Computed values

formula; symmetry; case; functional; result
PdAu2F8; P21/c; at 600 K; r2SCAN; "median speed of heat-carrying phonons along the lowest-κ direction 0.83 km s⁻¹; median lifetime of heat-carrying phonons along the direction of lowest thermal conductivity 4.8 ps"
Ac2BiIrO8; P-1, #2; T = 600 K; r2SCAN; "median speed of heat-carrying phonons along the lowest-κ direction 1.3 km s⁻¹; median lifetime of heat-carrying phonons along the direction of lowest thermal conductivity 9.4 ps"
CaMnRuO6; P312, #149; T = 300 K; r2SCAN+U; "median speed of heat-carrying phonons along the lowest-κ direction 2.1 km s⁻¹; median lifetime of heat-carrying phonons along the direction of lowest thermal conductivity 7.9 ps"
RbMg4Sb3; P4/mmm, #123; T = 300 K; r2SCAN+rVV10; "median velocity of phonons carrying heat along the best-conducting direction 1.4 km s⁻¹; median relaxation time τ of the heat carriers in the direction of maximum thermal conductivity 6.0 ps"
WO2F2; Cmcm, #63; T = 600 K; r2SCAN+rVV10; "median velocity of phonons carrying heat along the best-conducting direction 2.6 km s⁻¹; median relaxation time τ of the heat carriers in the direction of maximum thermal conductivity 0.97 ps"
AlVMoO7; Pnma; at 300 K; r2SCAN; "median speed of heat-carrying phonons along the lowest-κ direction 1.5 km s⁻¹; median lifetime of heat-carrying phonons along the direction of lowest thermal conductivity 3.3 ps"
Sr3SbN; P6_3/mmc, #194; T = 600 K; r2SCAN+rVV10; "median speed of heat-carrying phonons along the lowest-κ direction 1.7 km s⁻¹; median lifetime of heat-carrying phonons along the direction of lowest thermal conductivity 4.1 ps"
NiMnO2(OH); Cmc2_1, #36; T = 600 K; r2SCAN+U; "median speed of heat-carrying phonons along the lowest-κ direction 3.0 km s⁻¹; median lifetime of heat-carrying phonons along the direction of lowest thermal conductivity 14 ps"
BiAlO3; R-3, #148; T = 600 K; r2SCAN+rVV10; "median speed of heat-carrying phonons along the lowest-κ direction 1.9 km s⁻¹; median lifetime of heat-carrying phonons along the direction of lowest thermal conductivity 77 ps"
KZnAs; P6_3/mmc, #194; T = 600 K; r2SCAN+rVV10; "median velocity of phonons carrying heat along the best-conducting direction 2.2 km s⁻¹; median relaxation time τ of the heat carriers in the direction of maximum thermal conductivity 3.9 ps"
Ni2PtS6; C2/m, #12; T = 300 K; r2SCAN+rVV10; "median velocity of phonons carrying heat along the best-conducting direction 2.7 km s⁻¹; median relaxation time τ of the heat carriers in the direction of maximum thermal conductivity 39 ps"
BaSrV4N8; P-31m; at 300 K; r2SCAN; "median velocity of phonons carrying heat along the best-conducting direction 2.2 km s⁻¹; median relaxation time τ of the heat carriers in the direction of maximum thermal conductivity 12 ps"
CuSO4; C2/c, #15; T = 600 K; r2SCAN; "median speed of heat-carrying phonons along the lowest-κ direction 1.5 km s⁻¹; median lifetime of heat-carrying phonons along the direction of lowest thermal conductivity 4.3 ps"
BiCu3O2(SeO3)2I; Pmmn; at 300 K; r2SCAN+rVV10; "median velocity of phonons carrying heat along the best-conducting direction 1.6 km s⁻¹; median relaxation time τ of the heat carriers in the direction of maximum thermal conductivity 11 ps"
I-Cu2WSe4; -; T = 300 K; r2SCAN+rVV10; "median velocity of phonons carrying heat along the best-conducting direction 1.3 km s⁻¹; median relaxation time τ of the heat carriers in the direction of maximum thermal conductivity 22 ps"
beta-HfNI; -; T = 300 K; r2SCAN+rVV10; "median velocity of phonons carrying heat along the best-conducting direction 1.9 km s⁻¹; median relaxation time τ of the heat carriers in the direction of maximum thermal conductivity 21 ps"
BaGeOF4; Pbcm; at 300 K; r2SCAN; "median speed of heat-carrying phonons along the lowest-κ direction 1.7 km s⁻¹; median lifetime of heat-carrying phonons along the direction of lowest thermal conductivity 9.9 ps"
GaS; R-3m; at 300 K; r2SCAN+rVV10; "median speed of heat-carrying phonons along the lowest-κ direction 1.5 km s⁻¹; median lifetime of heat-carrying phonons along the direction of lowest thermal conductivity 97 ps"
LaPS; Pnma, #62; T = 300 K; r2SCAN; "median velocity of phonons carrying heat along the best-conducting direction 2.0 km s⁻¹; median relaxation time τ of the heat carriers in the direction of maximum thermal conductivity 12 ps"
PKU-5 (Al4B6O15); -; at 600 K; r2SCAN; "median speed of heat-carrying phonons along the lowest-κ direction 3.4 km s⁻¹; median lifetime of heat-carrying phonons along the direction of lowest thermal conductivity 7.1 ps"
Al2TiBr8; Pnnm, #58; T = 300 K; r2SCAN+U+rVV10; "median speed of heat-carrying phonons along the lowest-κ direction 0.85 km s⁻¹; median lifetime of heat-carrying phonons along the direction of lowest thermal conductivity 7.4 ps"
TaNiS5; Cmcm, #63; T = 600 K; r2SCAN+rVV10; "median velocity of phonons carrying heat along the best-conducting direction 2.5 km s⁻¹; median relaxation time τ of the heat carriers in the direction of maximum thermal conductivity 5.2 ps"
BiInS3; P2_1/m, #11; T = 300 K; r2SCAN+rVV10; "median speed of heat-carrying phonons along the lowest-κ direction 1.1 km s⁻¹; median lifetime of heat-carrying phonons along the direction of lowest thermal conductivity 34 ps"
CuPS4; C2/c, #15; T = 300 K; r2SCAN+rVV10; "median speed of heat-carrying phonons along the lowest-κ direction 1.2 km s⁻¹; median lifetime of heat-carrying phonons along the direction of lowest thermal conductivity 3.6 ps"
O3-NaCrO2; R-3m; at 300 K; r2SCAN+U; "median speed of heat-carrying phonons along the lowest-κ direction 2.9 km s⁻¹; median lifetime of heat-carrying phonons along the direction of lowest thermal conductivity 11 ps"
CrAsSe4; C2/m; at 300 K; r2SCAN+rVV10; "median velocity of phonons carrying heat along the best-conducting direction 2.1 km s⁻¹; median relaxation time τ of the heat carriers in the direction of maximum thermal conductivity 11 ps"
AgPb4O4Cl; P4/n; at 300 K; r2SCAN+rVV10; "median speed of heat-carrying phonons along the lowest-κ direction 0.94 km s⁻¹; median lifetime of heat-carrying phonons along the direction of lowest thermal conductivity 30 ps"
protoenstatite (MgSiO3); -; T = 300 K; r2SCAN; "median velocity of phonons carrying heat along the best-conducting direction 3.5 km s⁻¹; median relaxation time τ of the heat carriers in the direction of maximum thermal conductivity 2.4 ps"
Y2Cl3; C2/m, #12; T = 600 K; r2SCAN+rVV10; "median velocity of phonons carrying heat along the best-conducting direction 1.9 km s⁻¹; median relaxation time τ of the heat carriers in the direction of maximum thermal conductivity 4.2 ps"
CaRuO3; Cmcm; at 600 K; r2SCAN; "median velocity of phonons carrying heat along the best-conducting direction 3.0 km s⁻¹; median relaxation time τ of the heat carriers in the direction of maximum thermal conductivity 2.3 ps"
SrIn2SnO6; R-3, #148; T = 300 K; r2SCAN; "median velocity of phonons carrying heat along the best-conducting direction 2.7 km s⁻¹; median relaxation time τ of the heat carriers in the direction of maximum thermal conductivity 16 ps"
AgIrTeO6; P-31c, #163; T = 600 K; r2SCAN; "median velocity of phonons carrying heat along the best-conducting direction 2.0 km s⁻¹; median relaxation time τ of the heat carriers in the direction of maximum thermal conductivity 5.4 ps"